| Formula | Symmetry | Functional | Mean Hf–neighbor distance (16 nearest neighbors) [angstrom] |
|---|---|---|---|
| HfScRh₂Cu₂Si₄ | C222 | DFT (r2SCAN) | 3.046 |